Calculations on the aqueous conversion of [Fe(OH)3(H2O)]⁻ (tetrahedral, quintet) to [Fe(OH)3]⁻ (trigonal planar, quintet) (balanced by liquid water) with ωB97M-V/SMD//B3LYP-D4 with 12 explicit outer waters and a learned potential's vibrations (remark: not checked against measurements; unsure by about 10 kJ/mol) yield a change in standard Gibbs free energy at 25 °C of 18.0 kJ/mol.

Calculations on the aqueous conversion of [Pb(NH2OH)(OH)(H2O)4]⁺ (distorted pentagonal pyramidal, singlet, ligand bound by 1 amine N, protonated at O on N) to [Pb(NH2OH)(OH)(H2O)]⁺ (trigonal pyramidal, singlet, ligand bound by 1 amine N, protonated at O on N) (balanced by liquid water; ligand, in any protonation state: hydroxylamine) with r²SCAN-D4/SMD//B3LYP-D4 with no outer waters (remark: not checked against measurements) yield a change in standard Gibbs free energy at 25 °C of -19.2 kJ/mol.

Calculations on the aqueous conversion of [GaCl5]²⁻ (trigonal bipyramidal, singlet) to [GaCl5(H2O)]²⁻ (octahedral, singlet) (mass-balanced with liquid-phase water) with ωB97M-V/SMD//B3LYP-D4 with no outer waters (remark: not checked against measurements) yield a change in standard Gibbs free energy at 25 °C of 23.4 kJ/mol.

With LC-ωPBE-D3(BJ)/SMD//B3LYP-D4 with no outer waters, we obtain for the aqueous conversion of [Co(NO2)(H2O)4]⁺ (distorted octahedral, quartet, ligand bound by 2 O) to [Co(NO2)(H2O)5]⁺ (octahedral, quartet, ligand bound by 1 N) (balanced by liquid water; ligand, in any protonation state: nitrite) (remark: not checked against measurements) a change in standard Gibbs free energy at 25 °C of 8.2 kJ/mol.

Calculations on the aqueous conversion of [Ti(C6H5O3)(OH)3(H2O)] (distorted octahedral, singlet, ligand bound by 1 carbonyl O and 1 phenolic O) to [Ti(C6H5O3)(OH)3] (trigonal bipyramidal, singlet, ligand bound by 1 carbonyl O and 1 phenolic O) (balanced by liquid water; ligand, in any protonation state: maltolate) with PBE0-D3(BJ)/SMD//B3LYP-D4 with no outer waters (remark: not checked against measurements) yield a change in standard Gibbs free energy at 25 °C of -5.4 kJ/mol.

With r²SCAN-D4/SMD//B3LYP-D4 with no outer waters, we obtain for the aqueous conversion of [Mn(H2O)6]²⁺ (octahedral, sextet) to [Mn(H2O)7]²⁺ (capped trigonal prismatic, sextet) (balanced by liquid water) (remark: not checked against measurements) a change in standard Gibbs free energy at 25 °C of 13.2 kJ/mol.

With PBE0-D3(BJ)/SMD//B3LYP-D4 with no outer waters, we obtain for the aqueous conversion of [Hf(NH2O)(OH)(H2O)5]²⁺ (distorted dodecahedral, singlet, ligand bound by 1 O on N and 1 amine N) to [Hf(NH2OH)(OH)2(H2O)4]²⁺ (pentagonal bipyramidal, singlet, ligand bound by 1 O on N, protonated at amine N) (balanced by liquid water; ligand, in any protonation state: hydroxylamine) (remark: not checked against measurements) a change in standard Gibbs free energy at 25 °C of -11.5 kJ/mol.

With r²SCAN-D4/SMD//B3LYP-D4 with no outer waters, we obtain for the aqueous conversion of [SnF2(H2O)] (distorted trigonal pyramidal, singlet) to [SnF2(H2O)2] (seesaw, singlet) (mass-balanced with liquid-phase water) (remark: not checked against measurements) a change in standard Gibbs free energy at 25 °C of 1.5 kJ/mol.